Computed values

RuInPb (Imma); optB86b-vdW (remark: doubtful: it includes the strain energy of another functional's geometry); energy of mixing from RuIn2 and RuPb2 in the P4/mmm structure 21.02 meV/atom